{"formula": "GeC6P2H18Cl4", "sg": "P21/c", "xc": "hybrid DFT (HSE06)", "calculated minimum direct energy gap [eV]": 4.30}
{"formula": "YIrGe", "sg": "Pnma, #62", "xc": "DFT (r2SCAN)", "E_f [eV per atom]": -1.02}
{"formula": "HfTe2", "sg": "P-3m1, #164", "xc": "optB86b-vdW", "total magnetic moment per atom [μB per atom]": 0.00}
{"formula": "Mg2CdWO6", "sg": "R3, #146", "xc": "DFT (r2SCAN)", "volume per atom [Å^3/atom]": 11.3}
{"formula": "BiGaSe3", "sg": "Ama2, #40", "xc": "hybrid DFT (HSE06)", "calculated minimum direct energy gap [eV]": 1.99, "calculated band gap in the presence of spin-orbit coupling [eV]": 1.48}
{"formula": "Pa2CCl2", "sg": "R-3m, #166", "xc": "r2SCAN+D4", "exfoliation energy per unit area [meV/Å²]": 13.85}
{"formula": "Mg2Cu", "sg": "Fddd, #70", "case": "(115) surface plane", "xc": "DFT (r2SCAN)", "surface formation energy [J m-2]": 1.09}
{"formula": "BaNiSi2", "sg": "Cmcm, #63", "case": "(010) surface plane, no spin", "xc": "DFT (r2SCAN)", "E_vac − EF [eV]": 1.52}
{"formula": "UHf2N4", "sg": "Cmcm, #63", "xc": "DFT (r2SCAN)", "density [g/cm³]": 12.25, "formation energy with respect to competing phases [meV/atom]": -10, "cohesive energy per atom [eV per atom]": 7.19}
{"formula": "Sr3CdO", "sg": "P4/mmm, #123", "xc": "DFT (r2SCAN)", "G [GPa]": 22, "Young modulus [GPa]": 55}
{"formula": "B6O", "sg": "R-3m", "xc": "DFT (r2SCAN)", "total magnetic moment per atom [μB per atom]": 0.00}
{"formula": "ordered PbTe0.5S0.5", "sg": "R-3m, #166", "case": "start: r²SCAN", "xc": "G0W0 from r2SCAN", "lowest direct r2SCAN+G0W0 bandgap [eV]": 1.12, "minimum direct gap minus fundamental gap from G0W0 on top of r2SCAN [eV]": 0.05}
{"formula": "Ca2Ga2Se2S3", "sg": "P1, #1", "xc": "hybrid DFT (HSE06)", "calculated minimum direct energy gap [eV]": 2.96, "density [g/cm³]": 3.46, "formation energy with respect to competing phases [meV/atom]": 143}
{"formula": "Ti3AlC", "sg": "Pm-3m, #221", "case": "partner: Ag(001), face: (1 0 0)", "xc": "DFT (r2SCAN)", "W_adh with Ag(001) (DFT, r²SCAN) [J m-2]": 2.47, "adhesion-to-cohesion ratio for contact with silver (001) at the r²SCAN level": 1.24}
{"formula": "Sr2H2Te", "sg": "I4/mmm", "xc": "an estimate of Ce³⁺'s light (r2SCAN+U ΔSCF and a learned potential's force constants, scaled to measurement)", "predicted energy of the 5d–4f luminescence of Ce³⁺ [eV]": 1.99}
{"formula": "Sr2Ga2O5", "sg": "Pbca, #61", "xc": "DFT (r2SCAN)", "density [g/cm³]": 5.18, "formation energy with respect to competing phases [meV/atom]": 0, "cohesive energy per atom [eV per atom]": 5.20}
{"formula": "YSc2S4", "sg": "Cmcm, #63", "xc": "DFT (r2SCAN)", "density [g/cm³]": 3.59, "formation energy with respect to competing phases [meV/atom]": 19, "cohesive energy per atom [eV per atom]": 5.70, "N(EF) [per eV per atom]": 0.41}
{"formula": "FeNi12Sn3", "sg": "P4/mmm, #123", "xc": "DFT (r2SCAN)", "density [g/cm³]": 9.54, "formation energy with respect to competing phases [meV/atom]": 17, "cohesive energy per atom [eV per atom]": 4.51, "N(EF) [per eV per atom]": 0.45}
{"formula": "BaZnIn3", "sg": "I4mm, #107", "xc": "DFT (r2SCAN)", "density [g/cm³]": 6.63, "formation energy with respect to competing phases [meV/atom]": -3, "cohesive energy per atom [eV per atom]": 2.62, "N(EF) [per eV per atom]": 0.37}
{"formula": "Mn13Fe11O32", "sg": "P-1", "xc": "r2SCAN+U", "E_f [eV per atom]": -1.89}
{"formula": "Ca2AlO3Br", "sg": "P4/nmm", "xc": "DFT (r2SCAN)", "total magnetic moment per atom [μB per atom]": 0.00}
{"formula": "Sr2CaP2", "sg": "Cmc21", "xc": "DFT (r2SCAN)", "E_f [eV per atom]": -1.28}
{"formula": "BeIn2Se4", "sg": "I-42m, #121", "xc": "G0W0 with spin-orbit coupling", "calculated energy gap [eV]": 2.22}
{"formula": "ScNbN2", "sg": "P63/mmc, #194", "xc": "DFT (r2SCAN)", "calculated energy gap [eV]": 0.06}